Computed values

Calculations on a surface Hf atom (bonded to 4 O, and to F of the adsorbate; 0.8 Å below the adsorbate-free surface's top heavy atom) beside reacted HF (split into F (on Hf) and H (on O)) on clean (001)-oriented monoclinic HfO$_{2}$ surface (coverage 0.95 per nm²) with HSE06 ΔSCF on r2SCAN+rVV10 geometries (remark: its lab check passed, but had no case like this; the surface is metastable, as it has a lower form; other products may be lower; less sure for a transition metal in a compound) yield a Hf 4f7/2 chemical shift referenced to the substrate's own Hf 4f7/2 line of 0.01 eV.